| Compound | Space group | Case | Theory | Density of states within about 0.4 eV of the Fermi energy [states/eV per atom] |
|---|---|---|---|---|
| Sc6ZnS2 | P-62m | P-62m order with 0% unlike pairs | OFR2 | 1.119 |